A C atom (in C2H6In; bonded to 3 H and In; one of 2 alike) of the adsorbed product of the step O-H* + InMe3 → O-InMe2* + CH4 on hydroxylated m-HfO₂(-111) with terminal and bridging OH coverages of 2.3 and 2.3 nm⁻² (0.76 nm⁻² coverage) was studied in r2SCAN+rVV10 (remark: the product may have lower forms), where its bond length C-H equals 1.09 Å, its bond length C-In equals 2.15 Å and its height above the adsorbate-free surface's top heavy atom equals 2.1 Å.
A C atom (in a molecule with no bond to the surface; bonded to H, 2 C and Ru; C-C 1.41 to 1.42 Å, C-Ru 2.21 Å; one of 6 alike) of intact adsorbed (benzene)(1,3-cyclohexadiene)ruthenium on hydroxylated α-Al₂O₃ (0001) facet with bridge-bonded OH at a surface concentration of 15.3/nm² (0.73 nm⁻² coverage) was studied in r2SCAN+rVV10, where its bond length C-H equals 1.08 Å and its height above the adsorbate-free surface's top heavy atom equals 4.2 Å.
Within r2SCAN+rVV10, a C atom (in C2H6Al; bonded to 3 H and Al; C-Al 1.95 Å) of the adsorbed product of the step O-H* + AlMe3 → O-AlMe2* + CH4 on hydroxyl-covered anatase TiO₂(001) with a terminal OH density of 4.7 × 10¹⁴ cm⁻² (0.78 nm⁻² coverage) (remark: the real surface's full reconstruction is left out; the product may have lower forms) is found to have a bond length C-H of 1.09 Å and a height above the adsorbate-free surface's top heavy atom of 1.8 Å.
Within r2SCAN+rVV10, a C atom (in C4H9S; bonded to 2 H, C and S) of reacted BuSH (split into C4H9S (on Zr) and H (on O)) on clean monoclinic ZrO₂(-111) slab (0.75 nm⁻² coverage) (remark: other products may be lower) is found to have a bond length C-H of 1.09 Å, a bond length C-C of 1.52 Å, a bond length C-S of 1.83 Å and a height above the adsorbate-free surface's top heavy atom of 2.3 Å.
Within r2SCAN+rVV10, a C atom (in C2H4; bonded to 2 H and C, and to Pt of the surface; one of 2 alike) of the adsorbed product of the step Et* → CH2=CH2* + H* (earlier: Et is adsorbed alone) on adsorbate-free Pt (111) facet (0.94 nm⁻² coverage) (remark: the program warned about the relaxation's electronic state; the product may have lower forms) is found to have a bond length C-H of 1.09 Å, a bond length C-C of 1.48 Å, a bond length C-Pt (to the surface) of 2.09 Å and a height above the adsorbate-free surface's top heavy atom of 2.2 Å.
A C atom (bonded to H and 2 C; C-C 1.40 to 1.46 Å) of intact adsorbed Pt(MeCp)Me3 on clean cubic TaN(100) in a distorted geometry (0.65 nm⁻² coverage) was studied in r2SCAN+rVV10 (remark: the thin slab distorts; the surface is metastable, as it has a lower form; partly dissociated, with a bond stretched by over 18%), where its bond length C-H equals 1.08 Å and its height above the adsorbate-free surface's top heavy atom equals 2.5 Å.
Within r2SCAN+rVV10, a C atom (in C2H5; bonded to 2 H and C, and to Si of the surface) of reacted ZnEt2 (split into C2H5Zn (on C and Si) and C2H5 (on Si)) on bare 4H-SiC(11-20) (coverage 0.93 per nm²) (remark: other products may be lower) is found to have a bond length C-H of 1.09 Å, a bond length C-C of 1.53 Å, a bond length C-Si (to the surface) of 1.89 Å and a height above the adsorbate-free surface's top heavy atom of 1.6 Å.
A C atom (in a molecule with no bond to the surface; bonded to H, 2 C and Ru; one of 8 alike) of intact adsorbed Ru(EtCp)2 on amorphous Si3N4 with 4.3 NH2 and 4.3 NH per nm² (coverage 0.86 per nm²) was studied in r2SCAN+rVV10 (remark: one small patch, and a learned potential made the glass; the surface is metastable, as it has a lower form), where its bond length C-H equals 1.08 Å, its bond length C-C equals 1.43 Å, its bond length C-Ru equals 2.18 Å and its height above the adsorbate-free surface's top heavy atom equals 3.3 Å.
Within r2SCAN+rVV10, a C atom (in CH3Al; bonded to 3 H and Al) of the adsorbed product of the step O-H* + O-AlMe2* → (O)2AlMe* + CH4 (earlier: AlMe3 monomer binds at O-H and loses Me as CH4) on amorphous Ta₂O₅ with a surface OH density of 4.7 nm⁻² (0.79 nm⁻² coverage) (remark: one small patch, and a learned potential made the glass; the surface is metastable, as it has a lower form; the product may have lower forms) is found to have a bond length C-H of 1.09 Å, a bond length C-Al of 1.94 Å and a height above the adsorbate-free surface's top heavy atom of 0.1 Å.
A C atom (bonded to H, 2 C and Ru, and to Mo of the surface; C-C 1.43 to 1.50 Å, C-Ru 2.25 Å, C-surface Mo 2.55 Å) of intact adsorbed (benzene)(1,3-cyclohexadiene)ruthenium on bare Mo(110) (coverage 0.89 per nm²) was studied in r2SCAN+rVV10 (remark: partly dissociated, with a bond stretched by over 18%), where its bond length C-H equals 1.09 Å and its height above the adsorbate-free surface's top heavy atom equals 2.6 Å.
Within r2SCAN+rVV10, a C atom (in C14H18Ru; bonded to H, 2 C and Ru; one of 4 alike) of reacted Ru(EtCp)2 (rearranged) on adsorbate-free Ru (0001) facet (0.99 nm⁻² coverage) (remark: other products may be lower) is found to have a bond length C-H of 1.08 Å, a shortest bond length C-C of 1.42 Å, a longest bond length C-C of 1.43 Å, a bond length C-Ru of 2.28 Å and a height above the adsorbate-free surface's top heavy atom of 3.4 Å.
A C atom (in CH3In; bonded to 3 H and In) of the adsorbed product of the step O-H* + O-InMe2* → (O)2InMe* + CH4 (earlier: InMe3 binds at O-H and loses Me as CH4) on hydroxylated rutile SnO2(110), with 4.7 terminal OH and 4.7 bridging OH per nm² (coverage 0.78 per nm²) was studied in r2SCAN+rVV10 (remark: the product may have lower forms), where its bond length C-H equals 1.09 Å, its bond length C-In equals 2.14 Å and its height above the adsorbate-free surface's top heavy atom equals 2.5 Å.